Calculated properties

[HSE06 on r²SCAN+rVV10 geometries] Y,Nb co-doped antipolar orthorhombic Pbca HfO2 with 6.25% Y and 6.25% Nb on the cation sites, σ = 0, single SQS configuration, Hf28Y2Nb2O64 (remark: not checked against measurements): computed E_g (counting any defect levels) = 4.71 eV
[HSE06 on r²SCAN+rVV10 geometries] wurtzite GaN containing 16.7 at.% gadolinium relative to total cations, zero stress, single Ga40Gd8N48 SQS, homogeneous polarization switching via the nonpolar h-BN-like phase (remark: 4f levels left out): computed E_g (at the transition state) = 2.27 eV